Compound	Space group	System	Method	Result
K2MnH6	Fm-3m	(110) surface, 5.7 Å film	MS0	magnetic moment 0.33 μ_B/atom
HfPt4S2Se8	#8	nanosheet, 1-layer-thick film	HSE06+D3(BJ)	valence band maximum below the vacuum level 5.79 eV